Computed values

| compound | space group | system | functional | electron work function [eV] |
|---|---|---|---|---|
| Ir4Be3Si | I4/mmm | (100) surface | DFT-r2SCAN | 5.15 |
| (11-20)-oriented Ni2 Ta3 Th1 surface | P6/mmm, No. 191 | ISPIN = 1 | DFT-r2SCAN | 3.78 |
| (311)-oriented Er1 Pt2 surface | Fd-3m, No. 227 | - | DFT-r2SCAN | 3.97 |
| Er2OsIr | P4/mmm | (210) surface | DFT-r2SCAN | 3.27 |
| (010)-oriented B4 Er1 Re1 surface | Pbam, No. 55 | - | DFT-r2SCAN | 4.34 |
| (001)-oriented In1 Sn1 Te2 surface | P4/mmm, No. 123 | - | DFT-r2SCAN | 4.46 |
| (021)-oriented Co1 Ni1 surface | Pbcm, No. 57 | - | DFT-r2SCAN | 4.80 |
| rock-salt ThC | Fm-3m | (100) surface | r2SCAN+rVV10 | 2.93 |
| (211)-oriented CsCl-type MgPd surface | - | - | DFT-r2SCAN | 3.90 |
| (113)-oriented Hf3 P1 surface | Cmcm, No. 63 | - | DFT-r2SCAN | 3.65 |
| (110)-oriented Ta1 W3 surface | Fm-3m, No. 225 | - | DFT-r2SCAN | 4.78 |
| (02-23)-oriented N1 V4 surface | P3121, No. 152 | - | DFT-r2SCAN | 4.33 |